| Compound | Space group | Functional | Remark | E_mix (ref. SnTe and BaTe, both Fm-3m) [meV/atom] |
|---|---|---|---|---|
| BaSn3Te4 | Pm-3m, no. 221 | HSE | doubtful: it includes the strain energy of another functional's geometry | 97.54 |
| Ba3SnTe4 | Pm-3m | GGA-PBEsol | doubtful: the cell and its end members may not have kept one structure | 70.92 |